First-principles data

1. DyNiSb2 (space group P4/nmm): MS-PBEl (remark: doubtful: it includes the strain energy of another functional's geometry) ΔE_f -0.8 eV/atom
2. RuRh2Pt (space group I4/mmm), (100) surface, 3.8 Å film: HISS+SOC (remark: doubtful: it includes the strain energy of another functional's geometry) specific surface energy 2.8 J/m^2
3. Cu3AsS4 (space group P-43m), P substituting for Cu, 1 in 12: rev-vdW-DF2 electronic density of states near the Fermi level (within about 0.4 eV) 0.352 states/eV per atom
4. Ge₃C₄ (space group Cm, No. 8), substitutional phosphorus impurity at the germanium site (P(Ge)) (site 4 of 6), 1 in 18: r2SCAN+SOC electronic density of states near the Fermi level (within about 0.4 eV) 0.144 states/eV per atom
5. BaMgPt2Al (space group I-4m2): MVS electronic density of states near the Fermi level (within about 0.2 eV) 0.433 states/eV per atom
6. Ga2Se2Te (space group I41md): SG4 ΔE_f -0.5 eV/atom
7. In₄Al₄P₇As (space group P2, No. 3), substitutional tin impurity at the phosphorus site (Sn(P)) (site 3 of 5), 1 in 14: r²SCAN unit cell dimension a 5.700 Å, cell parameter along the b axis 5.733 Å, c lattice constant 11.61 Å, ⟨d_NN⟩ (dopant site, 4-fold coordination) 2.681 Å, change in cell volume per atom 2.120 %
8. Pb₂Cd₂S₃Te (space group Cm, No. 8), (010) slab, 10.2 Å film: GAM ionization energy 4.8 eV
9. magnesium mercury iodide MgHgI₂ (space group R-3m, No. 166), (11-20) slab, 12.3 Å film: sX-LDA electron affinity 3.5 eV
10. TiSn₃S₄Te₄ (space group C2, No. 5), substitutional bismuth impurity at the tin site (Bi(Sn)) (next to 2 S and 4 Te), 1 in 6: r2SCAN+SOC electronic density of states near the Fermi level (within about 0.4 eV) 0.324 states/eV per atom
11. intermetallic LiBaBi (space group P4/nmm, No. 129), neutral lithium monovacancy (V(Li)), 24-atom cell: HSE06 calculated width of the largest electronic gap close to E_F 0.669 eV, calculated energy gap between occupied and unoccupied states 0.000 eV
12. strontium magnesium phosphide SrMg₂P₂ (space group P-3m1, No. 164), (11-20) slab, 6.4 Å film: HSE06 specific surface energy 1.0 J/m^2
13. scandium niobium oxide ScNbO₄ (space group C2/c, No. 15), (010) slab, 15.7 Å film: r2SCAN+D3(BJ)-ATM (remark: doubtful: the cells may differ in a second way, such as a distortion that only some of them made, so their differences needn't come from the stated change) electron affinity 3.4 eV
14. Y3Sc2In2N7 (space group R3m), Ti substituting for Y (site 1 of 3), 1 in 9: HSE06 (remark: doubtful: it includes the strain energy of another functional's geometry) substitution energy E_sub 0.9 eV
15. intermetallic Ta₃W₄Mo (space group P4/mmm, No. 123): HSE06 electronic density of states near the Fermi level (within about 0.4 eV) 0.471 states/eV per atom
16. Ge (space group P-3m1, No. 164), substitutional beryllium dopant (Be(Ge)), 1 in 36: PET-OMat-S (machine-learned potential) substitution energy E_sub 0.9 eV
17. intermetallic MnAgAl₂ (space group P4/mmm, No. 123): MS-B86bl (remark: doubtful: it includes the strain energy of another functional's geometry) ΔE_f -0.2 eV/atom
18. barium titanium tin oxide Ba₂TiSnO₆ (space group Fm-3m, No. 225), substitutional selenium impurity at the oxygen site (Se(O)), 1 in 24: GW (G0W0@r2SCAN) calculated width of the largest electronic gap close to E_F 4.120 eV, calculated energy gap between occupied and unoccupied states 4.120 eV
19. WMoSi₂C₄ (space group P3m1, No. 156): r2SCAN+SOC electronic density of states near the Fermi level (within about 0.2 eV) 0.408 states/eV per atom
20. Ba₂Ag₂S₂Se (space group C2/m, No. 12): PBEsol compression modulus 45 GPa
21. magnesium boride MgB₇ (space group C2/m, No. 12), substitutional oxygen impurity at the boron site (O(B)) (site 1 of 5), 1 in 56: LDA (remark: doubtful: it includes the strain energy of another functional's geometry) substitution energy E_sub 0.7 eV
22. hafnium tantalum vanadium carbide Hf₂Ta₃VC₆ (space group C2/m, No. 12), (100) slab, 9.4 Å film: r²SCAN electronic density of states near the Fermi level (within about 0.2 eV) 0.406 states/eV per atom
23. intermetallic Ba₅InAl₅ (space group P-6m2, No. 187), neutral barium monovacancy (V(Ba)) (5-fold site), 33-atom cell, from the pure elements: PBEsol defect formation enthalpy ΔH_f 2.1 eV
24. cesium magnesium phosphide CsMgP (space group P4/nmm, No. 129): PBEsol (remark: doubtful) orientationally averaged effective hole mass (harmonic average) 0.837 m_0